Computed values

## cubic Hf3Ti4Fe16Cu [P-43m], double counting: fixed, bands: r2scan, kelvin: 600
r2SCAN+DMFT at 600 K with a fixed double counting, paramagnetic results
DMFT spectral gap in the paramagnetic state: 0.0 eV
largest long-time local moment (z component, paramagnetic DMFT): 0.82 μ_B
largest single-axis instantaneous local moment from dynamical mean-field theory: 1.96 μ_B

## trigonal Sr7Ni2Pd15 [P-3m1], double counting: fixed, bands: r2scan, kelvin: 600
r2SCAN+DMFT at 600 K with a fixed double counting, paramagnetic results
DMFT spectral gap in the paramagnetic state: 0.0 eV
largest long-time local moment (z component, paramagnetic DMFT): 0.77 μ_B
largest single-axis instantaneous local moment from dynamical mean-field theory: 1.03 μ_B

## Mn2Fe5GaN8 [I-4m2], double counting: fixed, bands: r2scan, kelvin: 600
r2SCAN+DMFT at 600 K with a fixed double counting, paramagnetic results
DMFT spectral gap in the paramagnetic state: 0.0 eV
largest long-time local moment (z component, paramagnetic DMFT): 0.98 μ_B
largest single-axis instantaneous local moment from dynamical mean-field theory: 2.17 μ_B

## tetragonal Pd8Pb [I4/mmm], double counting: fixed, bands: pbesol, kelvin: 600
PBEsol+DMFT at 600 K with a fixed double counting, paramagnetic results
DMFT spectral gap in the paramagnetic state: 0.0 eV
m*/m_DFT from DMFT: 1.10
Sommerfeld parameter γ per f.u. in dynamical mean-field theory (DMFT): 21.2 mJ/(mol K²)
largest long-time local moment (z component, paramagnetic DMFT): 0.10 μ_B
largest single-axis instantaneous local moment from dynamical mean-field theory: 0.69 μ_B

## tetragonal CoNi8 [I4/mmm], double counting: fixed, bands: r2scan, kelvin: 600
r2SCAN+DMFT at 600 K with a fixed double counting, paramagnetic results
DMFT spectral gap in the paramagnetic state: 0.0 eV
largest long-time local moment (z component, paramagnetic DMFT): 1.07 μ_B
largest single-axis instantaneous local moment from dynamical mean-field theory: 1.66 μ_B

## cubic NbMnFeAl [F-43m], double counting: fixed, bands: r2scan, kelvin: 600
r2SCAN+DMFT at 600 K with a fixed double counting, paramagnetic results
DMFT spectral gap in the paramagnetic state: 0.0 eV
largest long-time local moment (z component, paramagnetic DMFT): 0.89 μ_B
largest single-axis instantaneous local moment from dynamical mean-field theory: 2.02 μ_B

## rhombohedral NiFe2S3 [R-3c], double counting: fixed, bands: r2scan, kelvin: 600
r2SCAN+DMFT at 600 K with a fixed double counting, paramagnetic results
DMFT spectral gap in the paramagnetic state: 0.0 eV
largest long-time local moment (z component, paramagnetic DMFT): 0.88 μ_B
largest single-axis instantaneous local moment from dynamical mean-field theory: 1.68 μ_B

## trigonal V9TlSn2 [P-3c1], double counting: fixed, bands: pbesol, kelvin: 600
PBEsol+DMFT at 600 K with a fixed double counting, paramagnetic results
DMFT spectral gap in the paramagnetic state: 0.0 eV
m*/m_DFT from DMFT: 1.53
Sommerfeld parameter γ per f.u. in dynamical mean-field theory (DMFT): 75.4 mJ/(mol K²)
largest long-time local moment (z component, paramagnetic DMFT): 0.58 μ_B
largest single-axis instantaneous local moment from dynamical mean-field theory: 2.04 μ_B

## tetragonal Ni2Pd4Te [P4/mmm], double counting: fixed, bands: r2scan, kelvin: 600
r2SCAN+DMFT at 600 K with a fixed double counting, paramagnetic results
DMFT spectral gap in the paramagnetic state: 0.0 eV
largest long-time local moment (z component, paramagnetic DMFT): 0.70 μ_B
largest single-axis instantaneous local moment from dynamical mean-field theory: 1.03 μ_B

## tetragonal Mg15Ni7Al8O15 [P4/mmm], double counting: following, bands: pbesol, kelvin: 600
PBEsol+DMFT at 600 K, paramagnetic results
DMFT spectral gap in the paramagnetic state: 0.0 eV
m*/m_DFT from DMFT: 1.04
Sommerfeld parameter γ per f.u. in dynamical mean-field theory (DMFT): 8.7 mJ/(mol K²)
largest long-time local moment (z component, paramagnetic DMFT): 0.03 μ_B
largest single-axis instantaneous local moment from dynamical mean-field theory: 0.81 μ_B

## tetragonal LuCoC [P42/mmc], double counting: fixed, bands: pbesol, kelvin: 300
PBEsol+DMFT at 300 K with a fixed double counting, paramagnetic results
DMFT spectral gap in the paramagnetic state: 0.0 eV
m*/m_DFT from DMFT: 2.34
Sommerfeld parameter γ per f.u. in dynamical mean-field theory (DMFT): 16.0 mJ/(mol K²)
largest long-time local moment (z component, paramagnetic DMFT): 0.46 μ_B
largest single-axis instantaneous local moment from dynamical mean-field theory: 1.53 μ_B

## orthorhombic Ta2Mn3Fe [Amm2]
PBEsol+DMFT at 600 K with a fixed double counting, paramagnetic results
DMFT spectral gap in the paramagnetic state: 0.0 eV
m*/m_DFT from DMFT: 1.79
Sommerfeld parameter γ per f.u. in dynamical mean-field theory (DMFT): 51.2 mJ/(mol K²)
largest single-axis instantaneous local moment from dynamical mean-field theory: 2.32 μ_B
largest long-time local moment (z component, paramagnetic DMFT): 1.13 μ_B

## LiCoAs [P4/nmm], double counting: fixed, kelvin: 600
PBEsol+DMFT at 600 K with a fixed double counting, paramagnetic results
DMFT spectral gap in the paramagnetic state: 0.0 eV
m*/m_DFT from DMFT: 1.40
Sommerfeld parameter γ per f.u. in dynamical mean-field theory (DMFT): 10.3 mJ/(mol K²)
largest long-time local moment (z component, paramagnetic DMFT): 0.30 μ_B
largest single-axis instantaneous local moment from dynamical mean-field theory: 1.43 μ_B

## hexagonal Nb6Mn6BeGe5 [P-62m], double counting: fixed, bands: r2scan, kelvin: 600
r2SCAN+DMFT at 600 K with a fixed double counting, paramagnetic results
DMFT spectral gap in the paramagnetic state: 0.0 eV
largest long-time local moment (z component, paramagnetic DMFT): 0.85 μ_B
largest single-axis instantaneous local moment from dynamical mean-field theory: 2.21 μ_B

## hexagonal TiCr2GaC2 [P63/mmc], double counting: fixed, bands: r2scan, kelvin: 600
r2SCAN+DMFT at 600 K with a fixed double counting, paramagnetic results
DMFT spectral gap in the paramagnetic state: 0.0 eV
largest long-time local moment (z component, paramagnetic DMFT): 0.81 μ_B
largest single-axis instantaneous local moment from dynamical mean-field theory: 2.08 μ_B

## Ti2VGa [Fm-3m], double counting: fixed, bands: pbesol, kelvin: 600
PBEsol+DMFT at 600 K with a fixed double counting, paramagnetic results
DMFT spectral gap in the paramagnetic state: 0.0 eV
m*/m_DFT from DMFT: 1.59
Sommerfeld parameter γ per f.u. in dynamical mean-field theory (DMFT): 25.2 mJ/(mol K²)
largest long-time local moment (z component, paramagnetic DMFT): 0.91 μ_B
largest single-axis instantaneous local moment from dynamical mean-field theory: 1.97 μ_B

## tetragonal TaRh [P4/mmm]
PBEsol+DMFT at 600 K with a fixed double counting, paramagnetic results
DMFT spectral gap in the paramagnetic state: 0.0 eV
m*/m_DFT from DMFT: 1.04
Sommerfeld parameter γ per f.u. in dynamical mean-field theory (DMFT): 3.6 mJ/(mol K²)
largest single-axis instantaneous local moment from dynamical mean-field theory: 1.25 μ_B
largest long-time local moment (z component, paramagnetic DMFT): 0.02 μ_B
experiment: TaRh (phase not stated): band gap 0 eV (a metal, no gap)

## cubic TiFe2Zn [Fm-3m], j: 1.0, double counting: fixed, bands: r2scan, kelvin: 600
r2SCAN+DMFT at 600 K with J = 1 eV and a fixed double counting, paramagnetic results
DMFT spectral gap in the paramagnetic state: 0.0 eV
largest long-time local moment (z component, paramagnetic DMFT): 0.99 μ_B
largest single-axis instantaneous local moment from dynamical mean-field theory: 2.01 μ_B

## cubic Co7Ni [Fm-3m]
r2SCAN+DMFT at 600 K with a fixed double counting, paramagnetic results
DMFT spectral gap in the paramagnetic state: 0.0 eV
largest single-axis instantaneous local moment from dynamical mean-field theory: 1.56 μ_B
largest long-time local moment (z component, paramagnetic DMFT): 0.61 μ_B

## NbMn4Al8 [I4/mmm], double counting: fixed, bands: pbesol, kelvin: 600
PBEsol+DMFT at 600 K with a fixed double counting, paramagnetic results
DMFT spectral gap in the paramagnetic state: 0.0 eV
m*/m_DFT from DMFT: 1.73
Sommerfeld parameter γ per f.u. in dynamical mean-field theory (DMFT): 32.6 mJ/(mol K²)
largest long-time local moment (z component, paramagnetic DMFT): 0.80 μ_B
largest single-axis instantaneous local moment from dynamical mean-field theory: 2.07 μ_B

## cubic Fe3Rh [Fm-3m], double counting: fixed, bands: r2scan, kelvin: 600
r2SCAN+DMFT at 600 K with a fixed double counting, paramagnetic results
DMFT spectral gap in the paramagnetic state: 0.0 eV
largest long-time local moment (z component, paramagnetic DMFT): 2.44 μ_B
largest single-axis instantaneous local moment from dynamical mean-field theory: 2.70 μ_B

## trigonal MgFeTe2 [P-3m1], double counting: fixed, bands: pbesol, kelvin: 600
PBEsol+DMFT at 600 K with a fixed double counting, paramagnetic results
DMFT spectral gap in the paramagnetic state: 0.0 eV
largest long-time local moment (z component, paramagnetic DMFT): 3.09 μ_B
largest single-axis instantaneous local moment from dynamical mean-field theory: 3.17 μ_B

## TaFe2B4 [Immm], double counting: fixed, kelvin: 600
r2SCAN+DMFT at 600 K with a fixed double counting, paramagnetic results
DMFT spectral gap in the paramagnetic state: 0.0 eV

## orthorhombic YCr2Fe2Al8 [Fmmm], double counting: fixed, bands: pbesol, kelvin: 600
PBEsol+DMFT at 600 K with a fixed double counting, paramagnetic results
DMFT spectral gap in the paramagnetic state: 0.0 eV
m*/m_DFT from DMFT: 2.60
Sommerfeld parameter γ per f.u. in dynamical mean-field theory (DMFT): 111.8 mJ/(mol K²)
long-lived local magnetic moment (DMFT): 1.54 μ_B
instantaneous local moment (DFT+DMFT): 2.5 μ_B